Q: What does r2SCAN+rVV10 give for ZrAtBr3 (#9)?
A: The V_zz(Zr) is -2.13 ×10²¹ V/m², the Zr quadrupolar asymmetry parameter η_Q is 0.26, the Zr quadrupolar coupling constant C_Q (absolute value) is 9.05 MHz, the highest-frequency Zr NQR line is 2.68 MHz, the V_zz(At) is 34.8 ×10²¹ V/m² and the At quadrupolar asymmetry parameter η_Q is 0.70.

Task: estimate the r2SCAN+U+rVV10 result for Na4FeCl6F (#216).
Answer: V_zz(Na) -0.62 ×10²¹ V/m², Na quadrupolar asymmetry parameter η_Q 0.00, Na quadrupolar coupling constant C_Q (absolute value) 1.57 MHz, highest-frequency Na NQR line 0.785 MHz, V_zz(Fe) -0.007 ×10²¹ V/m² and Fe quadrupolar asymmetry parameter η_Q 0.00

Q: What does r²SCAN give for LiGdOS (#129)?
A: The V_zz(S) is -1.26 ×10²¹ V/m², the S quadrupolar asymmetry parameter η_Q is 0.00, the S quadrupolar coupling constant C_Q (absolute value) is 2.11 MHz and the highest-frequency S NQR line is 1.06 MHz.

Q: What does r2SCAN+rVV10 give for Sc3HfSb4 (#65)?
A: The V_zz(Hf) is 2.38 ×10²¹ V/m², the Hf quadrupolar asymmetry parameter η_Q is 0.27, the Hf quadrupolar coupling constant C_Q (absolute value) is 194 MHz and the highest-frequency Hf NQR line is 41.3 MHz.

Task: estimate the r2SCAN+rVV10 result for SrSeS2 (#15).
Answer: V_zz(Sr) -3.94 ×10²¹ V/m², Sr quadrupolar asymmetry parameter η_Q 0.00, Sr quadrupolar coupling constant C_Q (absolute value) 29.1 MHz, highest-frequency Sr NQR line 4.85 MHz, V_zz(Se) -70.9 ×10²¹ V/m² and Se quadrupolar asymmetry parameter η_Q 0.32

Task: estimate the r²SCAN result for GdSF (P4/nmm).
Answer: V_zz(Gd) 3.41 ×10²¹ V/m², Gd quadrupolar asymmetry parameter η_Q 0.01, Gd quadrupolar coupling constant C_Q (absolute value) 105 MHz, highest-frequency Gd NQR line 52.4 MHz, V_zz(S) -2.69 ×10²¹ V/m² and S quadrupolar asymmetry parameter η_Q 0.00

Task: estimate the r2SCAN+U result for PbCo2(HPO4)(PO4)(OH)·H2O (#11).
Answer: V_zz(Pb) -15.1 ×10²¹ V/m² and Pb quadrupolar asymmetry parameter η_Q 0.39

Q: What does r²SCAN give for Pd6Al (R-3m)?
A: The V_zz(Al) is -0.35 ×10²¹ V/m², the Al quadrupolar asymmetry parameter η_Q is 0.00, the Al quadrupolar coupling constant C_Q (absolute value) is 1.23 MHz and the highest-frequency Al NQR line is 0.369 MHz.

Task: estimate the r²SCAN result for VMnAlC (#164).
Answer: V_zz(V) 0.91 ×10²¹ V/m², V quadrupolar asymmetry parameter η_Q 0.00, V quadrupolar coupling constant C_Q (absolute value) 1.14 MHz, highest-frequency V NQR line 0.245 MHz, V_zz(Mn) 0.11 ×10²¹ V/m² and Mn quadrupolar asymmetry parameter η_Q 0.00

Task: estimate the r2SCAN+rVV10 result for KAsS3 (P21).
Answer: V_zz(K) 0.52 ×10²¹ V/m², K quadrupolar asymmetry parameter η_Q 0.80, K quadrupolar coupling constant C_Q (absolute value) 0.758 MHz, highest-frequency K NQR line 0.417 MHz, V_zz(As) -22.7 ×10²¹ V/m² and As quadrupolar asymmetry parameter η_Q 0.33

Q: What does r²SCAN give for LaRu2Zn2B (#123)?
A: The V_zz(B) is 1.65 ×10²¹ V/m², the B quadrupolar asymmetry parameter η_Q is 0.00, the B quadrupolar coupling constant C_Q (absolute value) is 1.62 MHz and the highest-frequency B NQR line is 0.808 MHz.

Task: estimate the r²SCAN result for SrBiBS4 (#11).
Answer: V_zz(Sr) 2.67 ×10²¹ V/m², Sr quadrupolar asymmetry parameter η_Q 0.42, Sr quadrupolar coupling constant C_Q (absolute value) 19.7 MHz, highest-frequency Sr NQR line 3.24 MHz, V_zz(Bi) 25.6 ×10²¹ V/m² and Bi quadrupolar asymmetry parameter η_Q 0.05

Q: What does r²SCAN give for La2AgIn (P4/mmm)?
A: The V_zz(La) is -3.29 ×10²¹ V/m², the La quadrupolar asymmetry parameter η_Q is 0.00, the La quadrupolar coupling constant C_Q (absolute value) is 16.4 MHz, the highest-frequency La NQR line is 3.51 MHz, the V_zz(Ag) is 1.63 ×10²¹ V/m² and the Ag quadrupolar asymmetry parameter η_Q is 0.00.

Q: What does r²SCAN give for YNi2In3 (#191)?
A: The V_zz(In) is -11.7 ×10²¹ V/m², the In quadrupolar asymmetry parameter η_Q is 0.44, the In quadrupolar coupling constant C_Q (absolute value) is 218 MHz and the highest-frequency In NQR line is 35.8 MHz.

Q: What does r2SCAN+U give for NaAc2WO6 (#148)?
A: The V_zz(W) is -23.4 ×10²¹ V/m², the W quadrupolar asymmetry parameter η_Q is 0.00, the V_zz(O) is -1.21 ×10²¹ V/m², the O quadrupolar asymmetry parameter η_Q is 0.72, the O quadrupolar coupling constant C_Q (absolute value) is 0.748 MHz and the highest-frequency O NQR line is 0.207 MHz.

Q: What does r²SCAN give for CsAgTcF6 (#163)?
A: The V_zz(Tc) is 0.76 ×10²¹ V/m², the Tc quadrupolar asymmetry parameter η_Q is 0.00, the Tc quadrupolar coupling constant C_Q (absolute value) is 2.36 MHz, the highest-frequency Tc NQR line is 0.393 MHz, the V_zz(F) is 9.85 ×10²¹ V/m² and the F quadrupolar asymmetry parameter η_Q is 0.30.

Task: estimate the r²SCAN result for NiPt3Al (#63).
Answer: V_zz(Ni) -5.87 ×10²¹ V/m², Ni quadrupolar asymmetry parameter η_Q 0.02, Ni quadrupolar coupling constant C_Q (absolute value) 23.0 MHz, highest-frequency Ni NQR line 11.5 MHz, V_zz(Al) -0.74 ×10²¹ V/m² and Al quadrupolar asymmetry parameter η_Q 0.43

Task: estimate the r2SCAN+U result for Ba2CuWO6 (C2).
Answer: V_zz(Cu) -19.2 ×10²¹ V/m², Cu quadrupolar asymmetry parameter η_Q 0.05, Cu quadrupolar coupling constant C_Q (absolute value) 102 MHz and highest-frequency Cu NQR line 51.0 MHz

Q: What does r²SCAN give for CaCuSn2 (Cmcm)?
A: The V_zz(Ca) is 0.92 ×10²¹ V/m², the Ca quadrupolar asymmetry parameter η_Q is 0.97, the Ca quadrupolar coupling constant C_Q (absolute value) is 0.912 MHz, the highest-frequency Ca NQR line is 0.176 MHz, the V_zz(Cu) is -1.51 ×10²¹ V/m² and the Cu quadrupolar asymmetry parameter η_Q is 0.26.

Task: estimate the r²SCAN result for CaCrCoP2 (#119).
Answer: V_zz(Ca) -1.11 ×10²¹ V/m², Ca quadrupolar asymmetry parameter η_Q 0.00, Ca quadrupolar coupling constant C_Q (absolute value) 1.09 MHz, highest-frequency Ca NQR line 0.234 MHz, V_zz(Cr) 1.87 ×10²¹ V/m² and Cr quadrupolar asymmetry parameter η_Q 0.00

Q: What does r2SCAN+U give for Y2MgVO6 (#12)?
A: The V_zz(Y) is -7.88 ×10²¹ V/m², the Y quadrupolar asymmetry parameter η_Q is 0.48, the V_zz(Mg) is 1.53 ×10²¹ V/m², the Mg quadrupolar asymmetry parameter η_Q is 0.34, the Mg quadrupolar coupling constant C_Q (absolute value) is 7.36 MHz and the highest-frequency Mg NQR line is 2.16 MHz.

Q: What does r2SCAN+rVV10 give for C2H8MnN10 (#4)?
A: The V_zz(Mn) is 0.63 ×10²¹ V/m², the Mn quadrupolar asymmetry parameter η_Q is 0.26, the Mn quadrupolar coupling constant C_Q (absolute value) is 5.04 MHz and the highest-frequency Mn NQR line is 1.49 MHz.

Q: What does r²SCAN give for Y2Co3IrP4 (#115)?
A: The V_zz(Y) is -0.94 ×10²¹ V/m² and the Y quadrupolar asymmetry parameter η_Q is 0.81.

Task: estimate the r²SCAN result for Sr2EuTeO6 (#14).
Answer: V_zz(Sr) -5.04 ×10²¹ V/m², Sr quadrupolar asymmetry parameter η_Q 0.16, Sr quadrupolar coupling constant C_Q (absolute value) 37.2 MHz, highest-frequency Sr NQR line 6.19 MHz, V_zz(Eu) -3.52 ×10²¹ V/m² and Eu quadrupolar asymmetry parameter η_Q 0.87